DFT results

N2O* → N2* + O* step on the (0001) facet of Ru precovered with 0.6 p-cymene per nm², 1.59 nm² cell, cymene: p-cymene / rev-vdW-DF2 (remark: this method missed its lab check on clean surfaces' barriers; any barrier to entering the layer is left out) / energy of the transition state relative to the gas-phase reactant -1.20 eV